First-principles data

| Compound | Space group | System | Theory | Remark | Result |
|---|---|---|---|---|---|
| SbP3 | R3 | - | HSE06 | - | calculated smallest direct gap 1.465 eV |
| Ga2TaBiO8 | Cmmm, No. 65 | on the lattice of Ga2TaSbO8 | r2SCAN | without LO-TO splitting | highest-frequency Γ mode without LO–TO splitting 865 cm^-1 |
| Sr5MgO6 | C2/m, No. 12 | +3% biaxial strain in the (100) plane, other dimensions held | r2SCAN | - | energy difference ΔE with respect to the unstrained lattice 19.73 meV per atom; mean in-plane stress (negative in compression) 6.224 GPa |
| Ca2N2S | C2/c | - | LDA | doubtful: it includes the strain energy of another functional's geometry | formation enthalpy -1.40 eV per atom |
| Pt4CuAl3 | P4/mmm | - | MACE-MPA-0 (machine-learned potential) | - | formation enthalpy -0.82 eV per atom |
| Ba2SnF6 | Immm | - | SevenNet-0 (machine-learned potential) | - | polycrystalline shear modulus in the Voigt-Reuss-Hill approximation 19.66 GPa; Young's modulus E in the Hill approximation 53.24 GPa; ν (Hill average) 0.354; longitudinal sound speed in the polycrystalline material 4.242 km s⁻¹; polycrystalline shear wave velocity 2.018 km s⁻¹; Debye temperature derived from elastic moduli 251.6 K |
| Sn3Si7 | I-4m2 | +3% uniaxial strain along [110] | PBEsol | - | mean atomic volume 24.0 A^3/atom |
| Au4ZrS4 | I-42m, No. 121 | - | r2SCAN | doubtful: the gap is so narrow that the bands may be crossed or inverted | calculated smallest direct gap 0.089 eV |
| LaPt2As2 | I4/mmm, No. 139 | - | LDA | - | mean atomic volume 19.5 A^3/atom |
| SrBe2P2 | I4/mmm, No. 139 | - | PBEsol | - | elastic modulus C33 128.9 GPa; elastic modulus C44 29.51 GPa; ν (Hill average) 0.263; longitudinal sound speed in the polycrystalline material 6.215 km s⁻¹; polycrystalline shear wave velocity 3.523 km s⁻¹; Debye temperature derived from elastic moduli 459.3 K |
| CsBe4As3 | P4/mmm, No. 123 | - | TPSS | - | hole effective mass (harmonic mean over directions) 0.274 m_e |
| CuAg3Si2Se6 | P1, No. 1 | at 1 GPa | HSE06 | - | maximum distance from Se to its first-shell neighbors 2.707 Å; volume change -1.873 % |
| LiHg2AlSe4 | I-4, No. 82 | - | PET-MAD-S 1.6 (machine-learned potential) | - | mean atomic volume 26.1 A^3/atom |
| Rb2Sb2STe3 | P1, No. 1 | - | PBEsol | - | polycrystalline shear wave velocity 1.097 km s⁻¹; Debye temperature derived from elastic moduli 108.1 K |
| ordered Ge0.25Sn0.75 | I-42d, No. 122 | - | PBEsol | - | average DOS within approximately ±0.2 eV of the Fermi level 0.056 states/eV per atom |
| BaAl | Pm-3m, No. 221 | on the lattice of BaMg | HSE03 | - | calculated electronic band gap 0.00 eV |
| KNaLi2Te2 | P4mm | - | r2SCAN | - | average electron effective mass 0.28 m_e |
| Sn3Se4Te2 | P-3m1, No. 164 | - | r²SCAN+D3(BJ) | - | formation enthalpy -0.31 eV per atom |
| La4Ga2Pb3Ge3 | C2, No. 5 | - | HISS | - | calculated electronic band gap 0.00 eV |
| MgAgAl | Cmcm, No. 63 | on the lattice of MgCuAl | r2SCAN | - | mean NN distance 2.618 Å; mean distance d_avg of the 11 nearest atoms from the Ag site 2.751 Å |
| Cs2SrCaCl6 | Fm-3m | - | LDA | - | formation enthalpy -2.50 eV per atom |
| VRuBi | F-43m, No. 216 | - | r²SCAN+SOC | - | calculated smallest direct gap 0.936 eV |
| SrScPt2Ga2 | P-3m1, No. 164 | - | optB88-vdW | - | mean atomic volume 20.8 A^3/atom |
| CaLaCoNi | Amm2, No. 38 | - | PBEsol | - | formation enthalpy -0.06 eV per atom |